{"formula": "alpha-quartz SiO2", "sg": "P3221", "case": "v_Si–P_Si pair, charge 0, spin 1/2, about C1 symmetry, nucleus: O with 1 O at 1.33 Å, part of the defect and with the most spin", "xc": "PBEsol on HSE06 geometries", "Fermi contact hyperfine coupling a_iso of ¹⁷O [MHz]": -17.8, "¹⁷O dipolar hyperfine coupling T (A∥ = a_iso + 2T) [MHz]": -111, "¹⁷O NQCC [MHz]": 18.9, "Voronoi spin population of the atom [electrons]": 0.672}